Computed values

According to HSE06 ΔSCF on r2SCAN+rVV10 geometries, a surface Al atom (bonded to 5 O; 0.9 Å below the surface's top heavy atom) of pristine surface of amorphous Al2O3 (remark: one small patch, and a learned potential made the glass) has an Al 2p3/2 BE shift from the substrate signal of -0.22 eV.